Cd2SnGeP2As2 (space group C2) / HSE06 / volume 25 Å³ per atom
Ba4Ru4As3P (space group I4mm) / BEEF-vdW (remark: doubtful: it includes the strain energy of another functional's geometry) / heat of formation -0.7 eV atom⁻¹
beta-strontium orthosilicate, Na_Sr center (8-fold site), 1 of 8 replaced / PBEsol+SOC / total spin moment per cell 0.999 Bohr magnetons / maximum local spin moment 0.345 Bohr magnetons / maximum absolute m_orb over all atomic sites 0.001 Bohr magnetons
BaSrAg2Sn12 (space group I4/mmm) / PET-MAD-S 1.6 (machine-learned potential) / highest Gamma-point phonon wavenumber of the calculated cell 126.2 cm^-1 / energy of mixing ΔE_mix (reference states: BaAgSn6 and SrAgSn6, both in space group P4/mmm) 0.929 meV per atom
Ge5Si (space group P31m), Al substituting for Si, 1 in 6 / HSE06 (remark: doubtful: it includes the strain energy of another functional's geometry) / ΔE_sub 0.4 eV
Zr6Sn2Ge (space group P-62m) / SevenNet-0 (machine-learned potential) / bulk modulus B_0 102 GPa
orthorhombic silicon diselenide, Pt_Si center, 1 of 12 replaced / HSE06+D3(BJ) (remark: doubtful: it includes the strain energy of another functional's geometry) / ΔE_sub 2.7 eV
Y2Ni2Ga (space group Immm) / PET-OMat-S (machine-learned potential) / volume 19 Å³ per atom